First-principles data

According to r²SCAN+rVV10, germanium dangling bond with two Ge neighbors and one O neighbor, near the interface between Ge(001) and HfO2 (0.4 Å into the Ge from interface 2, the lower (001) face of Ge against HfO2, total charge 0, reaction: among the atoms of Ge-H + HF, a step that breaks Ge-H, O-Hf, Hf-O, O-H and Hf-F and forms Ge-F, Hf-O and H-H) (remark: one path at one site in one model; a more direct path may be much lower; an end point may not be fully relaxed; may include a change elsewhere in the stack; more than one step, with one saddle converged; the path dips below its start; not checked against measurements) has an energy barrier from the initial state to the transition state of 1.35 eV.